DFT results

Formula  Symmetry  System  Method  Remark  CBM effective mass [m₀]
Na₄H₈InBO₈Cl₂  P4̄m2  -  r2SCAN  -  0.53
GaB4As5  Imm2  -  WC  doubtful  0.29
SrCdAsI  R3̄m  two-dimensional crystal, 1L  HSE12  -  0.11
Mg₄TeSeCl₄  C2/m  -  r2SCAN+D3(BJ)  -  0.45